Computed values

rutile titanium(IV) oxide, Al_Ti-V_O associate, charge +2, spin 1/2, about C1 symmetry, nucleus: Al with 5 O at 1.77 to 1.92 Å, part of the defect, 1.92 Å from the atom with the most spin by DD-PBE0 on HSE06 geometries (remark: the isotropic part lacks core polarization) -> isotropic ²⁷Al hyperfine coupling a -20.4 MHz, axial ²⁷Al hyperfine coupling b (A∥ = a + 2b) 1.13 MHz